crystal; symmetry; theory; resistivity–mean free path product along the worst axis [×10⁻¹⁶ Ω m²]
Sc2Hf4In3N3; C2/c; r²SCAN; 55.7
Y2IrSe; R-3m, #166; r²SCAN; 18.7